aluminum nitride [P6_3mc], ordered alloy with manganese at a site fraction x = 1/8 on the aluminum sublattice, wurtzite, charge-neutral Al7MnN8 supercell, space group P3m1, uniaxial tension along [0001], other stress components relaxed; r2SCAN; interatomic distance of the most elongated Al-N neighbor pair at 12.5% strain in tension: 2.105 Å; interatomic distance of the most elongated Al-N neighbor pair at 15% strain in tension: 2.196 Å; interatomic distance of the most elongated Al-N neighbor pair at 16.2% strain in tension: 2.285 Å; interatomic distance of the most elongated Al-N neighbor pair at 16.7% strain in tension: 2.350 Å; interatomic distance of the most elongated Al-N neighbor pair at 17.5% strain in tension: 2.458 Å